Computed values

rhombohedral perovskite LaAlO3, As on the Al site (AsAl) / hybrid DFT (HSE06) (remark: r2SCAN misplaces the host's 4f levels; the host's gap may be too narrow) / ε(0/+2) − E_v: 3.79 eV / E_c − ε(0/+2): 1.63 eV
Ru atom dissolved interstitially in amorphous La2O3, most stable site in each amorphous cell, cell-averaged / DD-PBE0 on r2SCAN geometries (remark: not checked against measurements; a learned potential made the glass; charge or spin leaves the guest in some cells) / ε(-1/0) − E_v: 4.24 eV
Te_Se in free-standing monolayer 1T-SnSe2 / hybrid DFT (HSE06) (remark: one charge is never the lowest in HSE06 (negative U); such values missed their lab check) / ε(+1/+2) − E_v: 0.26 eV / E_c − ε(+1/+2): 1.26 eV / ε(+2/+1) vs. vacuum: -6.31 eV
free-standing monolayer 2H-WSe2 with V replacing W beside a missing Se atom / r2SCAN+rVV10 with spin–orbit coupling (remark: such values missed their lab check) / ε(-2/-1) − E_v: 1.94 eV / E_c − ε(-2/-1): -0.52 eV / ε(-1/-2) vs. vacuum: -3.15 eV
zinc-blende GaAs (space group F-43m, No. 216), Ga monovacancy (VGa), net magnetization 2 μB (q = -1), 1 μB (q = -2) / HISS (remark: this method missed its lab check) / ε(-2/-1) − E_v: 0.67 eV / E_c − ε(-2/-1): 1.04 eV
Ta_Mo in freestanding 1L MoS2 (2H phase, biaxial strain ε = +2%) / r2SCAN+rVV10 (remark: such values missed their lab check) / ε(0/+1) − E_v: -0.27 eV / E_c − ε(0/+1): 1.56 eV / ε(+1/0) vs. vacuum: -6.29 eV / ε(-1/0) − E_v: 0.49 eV / E_c − ε(-1/0): 0.81 eV / ε(0/-1) vs. vacuum: -5.53 eV
diamond-cubic Ge, Ni at a substitutional site (NiGe) / hybrid DFT (HSE06) (remark: an unsure finite-size correction; spin-orbit coupling matters here, and is left out; less sure for a partly filled d or f shell; this method missed its lab check) / ε(-1/0) − E_v: 0.14 eV / E_c − ε(-1/0): 0.62 eV; vs measured: Ge (Fd-3m): defect level above the valence band 0.4 eV (for Ni, acceptor), defect level below the conduction band 0.3 eV (for Ni, acceptor, upper level)
monoclinic Ga2O3, N interstitial (N_i), total magnetic moment 1 μB for q = 0 and 0 μB for q = -1, metastable configuration at q = -1 / hybrid DFT (HSE06) / ε(-1/0) − E_v: 3.78 eV / E_c − ε(-1/0): 0.43 eV
Si-I, lattice vacancy (VSi), lowest-energy configuration for each charge state / DFT (r2SCAN) (remark: the spin is unsure) / ε(-1/0) − E_v: 0.57 eV / pressure coefficient of ε(0/-1) − E_V: -1 meV/GPa / pressure dependence of the (0/-1) level depth below E_C, d(E_C − E_T)/dP: -16 meV/GPa
monoclinic HfO2 (space group P21/c), interstitial N / r2SCAN with HSE06 band edges (remark: a lower state may be missing; the guest may have taken a host atom's site; the host's gap may be too narrow) / ε(-3/-1) − E_v: 3.39 eV / E_c − ε(-3/-1): 2.30 eV
wurtzite GaN (space group P63mc), interstitial H, net spin 1 μB at charge 0 and 0 μB at charge -1 / DD-r2SCAN (remark: one charge is never the lowest (negative U)) / ε(-1/0) − E_v: 2.25 eV / E_c − ε(-1/0): 1.44 eV
cubic Y2O3 (space group Ia-3, No. 206), H on the O site (HO) / DD-RSH-CAM (remark: the carriers may be the host's own; the host's gap may be too wide; this method missed its lab check) / ε(-1/+1) − E_v: 5.97 eV / E_c − ε(-1/+1): 1.11 eV
Ir substituting for Mo in free-standing monolayer 2H-MoTe2 / hybrid DFT (HSE06) (remark: such values missed their lab check) / ε(-1/0) − E_v: 1.15 eV / E_c − ε(-1/0): 0.42 eV / ε(0/-1) vs. vacuum: -4.07 eV
ordered PbZr0.5Ti0.5O3 (space group R3m, No. 160), Mo interstitial (Mo_i) / r2SCAN with HSE06 band edges (remark: a lower state may be missing; less sure for a partly filled d or f shell; the host's gap is unsure) / ε(+2/+3) − E_v: 2.42 eV / E_c − ε(+2/+3): 1.46 eV / ε(+1/+2) − E_v: 2.68 eV / E_c − ε(+1/+2): 1.20 eV / ε(0/+1) − E_v: 3.06 eV / E_c − ε(0/+1): 0.82 eV
Zr_Cl in free-standing monolayer β-ZrNCl / r2SCAN+rVV10 (remark: depends on the cell's size; a carrier spreads over the cell; such values missed their lab check) / ε(+1/+2) − E_v: 1.24 eV / E_c − ε(+1/+2): 0.95 eV / ε(+2/+1) vs. vacuum: -5.70 eV
wurtzite AlN (space group P63mc), Y on Al's site next to a vacancy of Al, net spin 3 μB at charge 0 and 2 μB at charge -1 / DFT (r2SCAN) (remark: the spin is unsure; this method missed its lab check) / ε(-1/0) − E_v: 1.14 eV / E_c − ε(-1/0): 3.76 eV
Cu on In's site in free-standing monolayer InSe / hybrid DFT (HSE06) (remark: the defect holds the carrier little better than the perfect sheet does; a charge is only barely stable; such values missed their lab check) / ε(+1/+2) − E_v: -0.23 eV / E_c − ε(+1/+2): 2.50 eV / ε(+2/+1) vs. vacuum: -6.67 eV
Zn_Ga in free-standing monolayer GaSe / dielectric-dependent range-separated hybrid r2SCAN (remark: such values missed their lab check) / ε(0/+1) − E_v: 0.85 eV / E_c − ε(0/+1): 2.89 eV / ε(+1/0) vs. vacuum: -5.95 eV / ε(-1/0) − E_v: 1.50 eV / E_c − ε(-1/0): 2.23 eV / ε(0/-1) vs. vacuum: -5.29 eV
monoclinic ZrO2 (space group P21/c, No. 14), N on the O site (NO), lowest-energy configuration for each charge state / DFT (r2SCAN) (remark: its two charges lie on unlike sites or axes; not checked against measurements) / ε(-1/+2) − E_v: 1.05 eV / pressure coefficient of ε(+2/-1) − E_V: 0 meV/GPa / pressure dependence of the (+2/-1) level depth below E_C, d(E_C − E_T)/dP: 1 meV/GPa
YAG (Y3Al5O12) (space group Ia-3d), W on Al's site, on the 16a site with 6 O neighbours at a mean 1.92 Å / hybrid DFT (HSE06) (remark: spin-orbit coupling matters here, and is left out; less sure for a partly filled d or f shell; the host's gap may be too narrow) / ε(+2/+3) − E_v: 2.48 eV / E_c − ε(+2/+3): 3.81 eV / ε(+1/+2) − E_v: 3.40 eV / E_c − ε(+1/+2): 2.90 eV / ε(0/+1) − E_v: 4.36 eV / E_c − ε(0/+1): 1.94 eV
zinc-blende Ge0.5Si0.5, Cu on the Ge site (CuGe) / r2SCAN with HSE06 band edges + a hydrogenic model with r2SCAN's band mass (remark: less sure for a partly filled d or f shell; may be too deep; this method missed its lab check) / ε(-1/0) − E_v: 0.03 eV / E_c − ε(-1/0): 1.06 eV
Fe_ad on free-standing ML 2H-WS2 / rev-vdW-DF2 (remark: such values missed their lab check) / ε(0/+1) − E_v: 0.58 eV / E_c − ε(0/+1): 1.28 eV / ε(+1/0) vs. vacuum: -5.35 eV
bixbyite In2O3 (space group Ia-3), Li on In's site, on the In site with 6 O neighbours at a mean 2.19 Å, net spin 1 μB at charge -1 and 0 μB at charge -2 / HISS (remark: one charge is never the lowest (negative U); this method missed its lab check) / ε(-2/-1) − E_v: 1.90 eV / E_c − ε(-2/-1): 1.65 eV
Bi adsorbed on free-standing monolayer 1T-ZrS2 / rev-vdW-DF2 (remark: such values missed their lab check) / ε(-1/0) − E_v: 1.29 eV / E_c − ε(-1/0): -0.15 eV / ε(0/-1) vs. vacuum: -5.30 eV